Computed values

| Compound | Case | Method | Remark | Result |
|---|---|---|---|---|
| gas-phase oxidative addition Rh(C2H4)2(acac) + HCl → RhH(C2H4)2(acac)Cl | acac: acetylacetonate | PBE0-D3(BJ)//ωB97X-D3(BJ) | the same calculation in ωB97M-V missed its lab check on transition metals' reaction enthalpies | reaction enthalpy at 298 K -1.2 kJ/mol |
| gas-phase reaction Ir(thd)(cod) + H2 → IrH(cod) + Hthd | cod: 1,5-cyclooctadiene, thd: 2,2,6,6-tetramethyl-3,5-heptanedionato | ωB97M(2)//PBE0-D3(BJ) | not checked against measurements | reaction enthalpy at 298 K 208.6 kJ/mol |
| gas-phase reaction AlCl3 + NH3 → AlCl2(NH2) + HCl | - | r2SCAN-D4//PBE0-D3(BJ) | not checked against measurements | reaction enthalpy at 298 K 51.7 kJ/mol |
| gas-phase reaction MoO2Br2 + Si(NH2)(OSiH3)3 → MoO(NHSi(OSiH3)3)(OH)Br2 | second reactant: a molecular model of an amino group on oxide; surface modeled: silicon oxynitride | PBE0-D3(BJ)//ωB97X-D3(BJ) | not checked against measurements; the new group bends back onto the metal, which a surface may not allow | reaction enthalpy at 298 K -7.7 kJ/mol |
| gas-phase reaction Al(CH3CH(CH2)CH3)2(MeCp) → Al(CH3CH(CH2)CH3)(MeCp)(CH3) + CH3CHCH2 | - | CCSD(T)//PBE0-D3(BJ) | not checked against measurements | reaction enthalpy at 298 K 80.3 kJ/mol |
| gas-phase reaction Si2Cl6 → 2 SiCl3 | - | CCSD(T)//PBE0-D3(BJ) | not checked against measurements | reaction enthalpy at 298 K 323.8 kJ/mol |
| gas-phase reaction Mo(CO)6 → Mo(CO)5 + CO | - | r2SCAN+rVV10//PBE0-D3(BJ) | the same calculation in ωB97M-V missed its lab check | reaction enthalpy at 298 K 172.0 kJ/mol |
| abstraction reaction SiH3N(CH3)2 + H → SiH2N(CH3)2 + H2 in the gas phase | - | PBE0-D3(BJ)//ωB97X-D3(BJ) | - | reaction enthalpy at 298 K -63.0 kJ/mol |
| gas-phase reaction CH3CH(CH3)NCHCH3 → CH3CHCH2 + CH3CHNH | - | ωB97M-V//PBE0-D3(BJ) | not checked against measurements | reaction enthalpy at 298 K 89.9 kJ/mol |
| gas-phase reaction Mn(MeCp)(CO)3 + NH3 → Mn(NH2)(CO)3 + MeCpH | - | CCSD(T)//PBE0-D3(BJ) | not checked against measurements; a large T1 diagnostic | reaction enthalpy at 298 K 264.0 kJ/mol |
| gas-phase reaction MoOF2 → MoF2 + O | - | r2SCAN-D4//PBE0-D3(BJ) | not checked against measurements | reaction enthalpy at 298 K 669.1 kJ/mol |
| gas-phase reaction B(iBu)Cl2 → BHCl2 + Me2C=CH2 | - | ωB97M-V//PBE0-D3(BJ) in PySCF | not checked against measurements | reaction enthalpy at 298 K 127.0 kJ/mol |
| gas-phase reaction Al(N(CH3)2)2Cl → AlH(N(CH3)2)Cl + CH3NCH2 | - | r2SCAN+rVV10//PBE0-D3(BJ) | not checked against measurements | reaction enthalpy at 298 K 172.1 kJ/mol |
| gas-phase reaction W(CH3)6 → W(CH2)(CH3)4 + CH4 | - | r2SCAN-D4//PBE0-D3(BJ) | not checked against measurements; a species has a lower, rearranged form | reaction enthalpy at 298 K -4.5 kJ/mol |
| the gas-phase reaction VH4 + H2O → VH3(OH) + H2 | - | ωB97M(2)//PBE0-D3(BJ) | not checked against measurements | reaction enthalpy at 298 K -188.0 kJ/mol |
| gas-phase reaction Bi(OEt)3 + NH3 → Bi(NH2)(OEt)2 + EtOH | - | ωB97M(2)//PBE0-D3(BJ) | not checked against measurements | reaction enthalpy at 298 K 38.4 kJ/mol |
| gas-phase reaction BH2OH → BHO + H2 | - | ωB97M-V//PBE0-D3(BJ) in PySCF | not checked against measurements | reaction enthalpy at 298 K 47.8 kJ/mol |
| gas-phase reaction Ti(C5Me5)(OMe)3 + NH3 → Ti(C5Me5)(NH2)(OMe)2 + MeOH | - | r2SCAN-D4//PBE0-D3(BJ) | not checked against measurements | reaction enthalpy at 298 K 68.6 kJ/mol |
| the gas-phase abstraction WCl5 + SiH3 → WCl4 + SiH3Cl | - | PBE0-D3(BJ)//ωB97X-D3(BJ) | the same calculation in ωB97M-V missed its lab check on transition metals' reaction enthalpies; strong spin-orbit coupling is left out | reaction enthalpy at 298 K -189.4 kJ/mol |
| gas-phase reaction ZnCl(NiPr2) → ZnCl(NHiPr) + propene | - | CCSD(T)//PBE0-D3(BJ) | not checked against measurements | reaction enthalpy at 298 K 81.9 kJ/mol |
| the gas-phase reaction Ru(hfac)2(CO)2 + NH3 → Ru(NH2)(hfac)(CO)2 + Hhfac | hfac: hexafluoroacetylacetonato | PBE0-D3(BJ) | not checked against measurements | reaction enthalpy at 298 K 136.3 kJ/mol; reaction entropy at 298 K and 1 bar 68 J/(mol K) |
| gas-phase reaction HfI4 + Si(OCH3)(OSiH3)3 → Hf(CH3O)I3 + SiI(OSiH3)3 | second reactant: a molecular model of a methoxy group; surface modeled: silica | ωB97M-V//ωB97X-D3(BJ) | not checked against measurements | reaction enthalpy at 298 K 11.1 kJ/mol; Gibbs energy of reaction at 100 °C and 1 bar 6.6 kJ/mol; Gibbs energy of reaction at 200 °C and 1 bar 5.1 kJ/mol; Gibbs energy of reaction at 300 °C and 1 bar 3.5 kJ/mol; Gibbs energy of reaction at 400 °C and 1 bar 1.9 kJ/mol |
| gas-phase reaction Al(CH3CH(CH2)CH3)F2 → AlHF2 + CH3C(CH2)CH3 | - | optB88-vdW//PBE0-D3(BJ) | not checked against measurements | reaction enthalpy at 298 K 98.2 kJ/mol |
| gas-phase silylation MoH2Cp2 + SiH4 → MoH(SiH3)Cp2 + H2 | - | PBE0-D3(BJ)//ωB97X-D3(BJ) | not checked against measurements | reaction enthalpy at 298 K -31.5 kJ/mol |